DFT results

## Pd₅Cd₂In (I4/mmm)
r2SCAN+rVV10 results
modulus of rigidity (G): 49 GPa
modulus of elasticity: 132 GPa

## SmBi₃S₆ (P2₁/m)
r2SCAN+rVV10 results
remark: 4f moments left out
total magnetic moment per atom: 0.0 μB per atom

## YSn₂ (Cmcm), spin-orbit: if heavy
Ziman's formula (on r2SCAN's electron-phonon coupling, with PBEsol's spin-orbit correction) results
d ln ρ_e-ph/dT at T = 300 K (r2SCAN, SOC-corrected where applicable): 0.347 % per K

## Ti4TaN4 (I4/m)
r2SCAN results
crystallographic density D_x: 7.44 g/cm^3
atomisation energy per atom: 6.79 eV atom⁻¹
electronic density of states at the Fermi level N(E_F): 0.40 per eV per atom

## Rb2PtAs2 (Cmcm)
r2SCAN+rVV10 results
modulus of rigidity (G): 12 GPa
modulus of elasticity: 31 GPa

## Ti₂In₂N (R3̄m)
r2SCAN, from the optical spectrum results
conduction-electron plasma energy: 4.40 eV

## Zr₃SnO₈ (P1)
r2SCAN results
electronic dielectric permittivity ε_el (r2SCAN meta-GGA): 4.70

## Sc₂TiIr₅B₂ (P4/mbm)
r2SCAN results
V/N: 14 Å³/atom

## beta-Ga2O3 (C2/m)
DD-r2SCANH with spin-orbit coupling results
calculated E_gap: 5.5 eV
measured: band gap = 4.9 eV (direct)

## Zr₃SiO₈ (P4̄3m)
r2SCAN results
modulus of rigidity (G): 101 GPa
modulus of elasticity: 265 GPa

## SmRh₃C (Pm3̄m), (100) face
r2SCAN results
surface energy per unit area: 1.8 J m-2

## HgCdO2 (C2/m), temperature: 300
Boltzmann equation in the hybrid HSE06 results
remark: relaxed again into space group R-3m, with a volume 11% larger than its try's
orientationally averaged κ_ph at T = 300 K from the BTE with HSE06 force constants: 8.96 W m-1 K-1
phonon thermal conductivity κ_ph in the direction where it is lowest, from the Boltzmann equation with HSE06 at 300 K: 7.22 W m-1 K-1
κ_L anisotropy (max/min) at 300 K from the HSE06 phonon BTE: 1.73
phonon ⟨Γ/ω⟩ at 300 K (HSE06, BTE): 3.37 %
off-diagonal share of the lattice thermal conductivity at 300 K in an HSE06 BTE calculation: 1.73 %